Calculated properties

Compound, Symmetry, Functional, Bulk modulus [GPa]
monoclinic As2Ba3Ir3NiRu2Sb4, C2, PET-OMat-S (machine-learned potential), 63
RhAu4, I4/m, PET-OMat-S (machine-learned potential), 153
MgMo2Si2, P4/mbm, PET-OMAD-S (machine-learned potential), 174
monoclinic Ag7HgPd6, C2, PET-MAD-S 1.6 (machine-learned potential), 115
hexagonal Al3NiY3Zn2, P-62m, SevenNet-0 (machine-learned potential), 77
HgZnSSe, Cm, Stillinger-Weber (force field), 70
monoclinic AgAlCu2Ni, Pm, MACE-MPA-0 (machine-learned potential), 117
rhombohedral PdPt3Se8, R-3m, rVV10, 44
triclinic B3CSc4Ta2, P1, PET-OMat-S (machine-learned potential), 103
orthorhombic Cl3K2Tl, Immm, DFT (PBEsol), 20
LaZnSi, I-4m2, MACE-MPA-0 (machine-learned potential), 70
tetragonal Sc3Y2, I4/mmm, DFT (PBEsol), 48